With r2SCAN+rVV10, we obtain for the sodium thallium bismuth selenide Na2TlBiSe4 (#10) an E(VB) − E(VB−1) of 0.32 eV. Calculations on the zirconium rhodium nitride Zr3RhN (#63) with r2SCAN meta-GGA yield a density of states at the Fermi level of 0.52 per eV per atom.